Calculated properties

| Formula | Symmetry | Case | Method | Remark | Result |
|---|---|---|---|---|---|
| bare (110) face of RuAl | - | surface Al atom (bonded to 6 Ru and Al, and to F of the adsorbate; 0.2 Å above the adsorbate-free surface's top heavy atom; one of 2 alike) beside intact adsorbed WF6, coverage 1.00 per nm² | r2SCAN on r2SCAN+rVV10 geometries | partly dissociated, with a bond stretched by over 18%; at best metastable, as a reacted form is lower | ground-state Bader charge of Al 1.90 e; atoms-in-molecules (AIM) charge on Al with the core vacancy present and its charge counted 0.72 e |
| amorphous Al2O3 with a surface fluorine density of 7.2 nm⁻² | - | surface Al atom (bonded to F and 4 O, and to F of the adsorbate; 3.5 Å below the adsorbate-free surface's top heavy atom) beside reacted NF3 (split into NO (with O from the slab, with no bond to the surface) and 3 × F (on Al)), coverage 0.90 per nm² | r2SCAN on r2SCAN+rVV10 geometries | one small patch, and a learned potential made the glass; the surface is metastable, as it has a lower form; other products may be lower | ground-state Bader charge of Al 2.53 e; atoms-in-molecules (AIM) charge on Al with the core vacancy present and its charge counted 3.02 e |
| bare NiAl(110) | - | surface Al atom (bonded to 6 Ni and 4 Al, and to Zn of the adsorbate; level with the adsorbate-free surface's top heavy atom) beside reacted ZnMe2 (split into CH3Zn (on Al and Ni) and CH3 (on Al and Ni)), coverage 1.08 per nm² | r2SCAN on r2SCAN+rVV10 geometries | other products may be lower | ground-state Bader charge of Al 1.53 e; atoms-in-molecules (AIM) charge on Al with the core vacancy present and its charge counted -0.14 e |
| wurtzite AlN | P63mc | O on the N site (O_N), charge -1 | r2SCAN | - | net atomic charge from Bader analysis for one Al atom 3.0 Å from the center of the defect 2.39 e; mean Bader charge on 3 N atoms at 3.2 Å from the defect centre -2.41 e; net atomic charge from Bader analysis for one N atom 3.4 Å from the center of the defect -2.43 e; net atomic charge from Bader analysis for one N atom 4.2 Å from the center of the defect -2.45 e; net atomic charge from Bader analysis for one Al atom 4.4 Å from the center of the defect 2.40 e; net atomic charge from Bader analysis for one Al atom 5.3 Å from the center of the defect 2.40 e |
| amorphous Si3N4 with 4.3 NH2 and 4.3 NH per nm² | - | Al atom (bonded to 2 C and Cl, and to N of the surface) of intact adsorbed AlMe2Cl, coverage 0.86 per nm² | r2SCAN on r2SCAN+rVV10 geometries | one small patch, and a learned potential made the glass; the surface is metastable, as it has a lower form | ground-state Bader charge of Al 2.33 e; atoms-in-molecules (AIM) charge on Al with the core vacancy present and its charge counted 2.44 e; screening electrons gained by the adsorbate with the core hole (Bader count, which overstates charge transfer) 0.20 |
| bare (111)-oriented aluminum surface | - | surface Al atom (bonded to 9 Al, and to Cl of the adsorbate; 0.2 Å above the adsorbate-free surface's top heavy atom; one of 2 alike) beside intact adsorbed AlCl3, coverage 0.91 per nm² | r2SCAN on r2SCAN+rVV10 geometries | - | ground-state Bader charge of Al 0.41 e; atoms-in-molecules (AIM) charge on Al with the core vacancy present and its charge counted -0.84 e |